Simulation summary

AlSiS in R-3m
functional: r2SCAN+D4
formation energy: -0.68 eV per atom

MgZnNI in Pbca, temperature: 300
functional: Boltzmann equation in PET-MAD, on a structure that the potential relaxed and DFT didn't
share of the lattice thermal conductivity that is tunnelling between modes at 300 K by the Boltzmann equation in a learned potential: 26.65 %
share of the heat-carrying phonons' scattering that is by four-phonon collisions at 300 K by the Boltzmann equation in a learned potential: 11.7 %
free path beyond which half of the heat is carried at 300 K by the Boltzmann equation in a learned potential: 5.3 nm
lattice thermal conductivity along a at 300 K by the Boltzmann equation in a learned potential: 1.74 W/(m K)
lattice thermal conductivity along b at 300 K by the Boltzmann equation in a learned potential: 1.34 W/(m K)
lattice thermal conductivity along c at 300 K by the Boltzmann equation in a learned potential: 1.24 W/(m K)

Mg3Cd5S8 in R3m, temperature: 300
functional: Boltzmann equation in PET-MAD, on a structure that the potential relaxed and DFT didn't
mean lattice thermal conductivity at 300 K by the Boltzmann equation in a learned potential: 7.29 W/(m K)
lattice thermal conductivity in its best direction at 300 K by the Boltzmann equation in a learned potential: 8.93 W/(m K)
lattice thermal conductivity in its worst direction at 300 K by the Boltzmann equation in a learned potential: 4.00 W/(m K)
ratio of the best direction's lattice thermal conductivity to the worst's at 300 K by the Boltzmann equation in a learned potential: 2.23
mean lattice thermal conductivity with one isotope of each element at 300 K by the Boltzmann equation in a learned potential: 7.60 W/(m K)
mean width of the phonons, as a share of their frequency, at 300 K by the Boltzmann equation in a learned potential: 0.92 %

BeAl4Te7 in P21
functional: HSEsol
calculated least direct gap: 2.08 eV
calculated band gap with spin-orbit coupling: 1.80 eV
density: 4.76 g/cm³
energy above competing phases: 16 meV/atom

TiMo$_{2}$C$_{3}$ in P-6m2
functional: DFT (r2SCAN)
bulk modulus: 332 GPa

InGaTe$_{5}$ in I-4
functional: hybrid DFT (HSE06)
calculated least direct gap: 1.72 eV

CdZnInOF5 in Pna2_1
functional: r2SCAN+rVV10, averaged at 300 K
mean hole mass: 21.26 mₑ

Cu$_{3}$Se$_{2}$S$_{2}$ in I2$_{1}$3
functional: DFT (r2SCAN)
density: 4.63 g/cm³
energy above competing phases: 202 meV/atom
cohesive energy: 3.26 eV/atom
states at Fermi level: 0.65 per eV per atom

ZrNbO$_{3}$N in Pca2$_{1}$
functional: hybrid DFT (HSE06)
formation energy: -2.68 eV per atom

MoGa$_{5}$ in I4/mcm
functional: DFT (r2SCAN)
formation energy: 0.05 eV per atom

Ba$_{3}$Pt in P-3m1
functional: r2SCAN+rVV10
formation energy: -0.49 eV per atom

NiAs-type IrSb
functional: DFT (r2SCAN)
spin polarisation of the current, negative for the minority spin: 0.00 %
lowest plasma frequency of any direction: 6.29 eV
highest plasma frequency of any direction: 6.83 eV
resistivity times mean free path: 9.9 10⁻¹⁶ Ω m²
resistivity times mean free path, along the best axis: 9.7 10⁻¹⁶ Ω m²
resistivity times mean free path, along the worst axis: 10.4 10⁻¹⁶ Ω m²

NaGaTe2 in Cmc2_1, #36
functional: DD-r2SCANH with spin-orbit coupling
calculated band gap: 1.57 eV

LaAlTeO$_{6}$ in P312
functional: DFT (r2SCAN)
volume: 13.0 Å³ per atom

paraelectric LiNbO$_{3}$
functional: G0W0@r2SCAN
calculated least direct gap by G0W0, before the exciton: 4.26 eV

o-P$_{2}$O$_{5}$
functional: hybrid DFT (HSE06)
calculated band gap: 7.63 eV
observed: P2O5 (amorphous): optical gap = 8.6 eV (UV absorption edge)

LaAlO3 in Imma
functional: hybrid DFT (HSE06)
calculated band gap: 5.13 eV
observed: LaAlO3 (perovskite): band gap = 5.6 eV (d-state bandgap)

WO3 in P21/c
functional: r2SCAN+U, of the electrons alone, at long wavelengths
birefringence: 0.273
refractive index: 2.276
observed: WO3 (phase not stated): refractive index = 2.2 (film, at 500 nm, effective index, CVD at 400 C on Si(111), as-deposited, ellipsometry)

perovskite MnTiO$_{3}$(111)
functional: r2SCAN+U
surface energy: 1.30 J/m²

LiZnGaN$_{2}$ in P-4m2
functional: hybrid DFT (HSE06)
calculated least direct gap: 2.16 eV
calculated band gap with spin-orbit coupling: 2.16 eV
density: 5.49 g/cm³
energy above competing phases: 138 meV/atom

ScBr$_{3}$ in R-3c, temperature: 300
functional: Boltzmann equation in PET-MAD, on a structure that the potential relaxed and DFT didn't
share of the lattice thermal conductivity that is tunnelling between modes at 300 K by the Boltzmann equation in a learned potential: 7.72 %
share of the heat-carrying phonons' scattering that is by four-phonon collisions at 300 K by the Boltzmann equation in a learned potential: 11.1 %
free path beyond which half of the heat is carried at 300 K by the Boltzmann equation in a learned potential: 12.1 nm
lattice thermal conductivity along a at 300 K by the Boltzmann equation in a learned potential: 2.05 W/(m K)
lattice thermal conductivity along b at 300 K by the Boltzmann equation in a learned potential: 2.05 W/(m K)
lattice thermal conductivity along c at 300 K by the Boltzmann equation in a learned potential: 3.05 W/(m K)

Al$_{20}$Si$_{4}$P$_{15}$ in Pmma, wavelength: 555, thickness: 200
functional: PBEsol, from the optical spectrum
plasma energy of the free electrons: 2.40 eV

KYSnS$_{4}$ in P-1
functional: HSEsol, of the electrons alone, at long wavelengths
birefringence: 0.510
refractive index: 2.126

AlSiS3 in C2/m
functional: r2SCAN+rVV10
density: 2.61 g/cm³
energy above competing phases: 40 meV/atom
cohesive energy: 4.48 eV/atom